Computed values

We ran PET-OMat-S (machine-learned potential) on cubic Pu4BiP3 (Pm-3m, cubic) (remark: without LO-TO splitting) and found that its highest optical phonon frequency at Γ is 194 cm^-1.

We ran DFT-HSE06 on rhombohedral Mn2SSe2 (R-3m, rhombohedral) and found that its maximum spin magnetic moment on a single atom is 4.155 μ_B.